[LDA] Na2HfVO4 in P4/mmm, tetragonal: magnetic moment = 0.23 μ_B/atom
[LDA (VWN)] CuTlF4 in R-3m, rhombohedral: magnetic moment = 0.00 μ_B/atom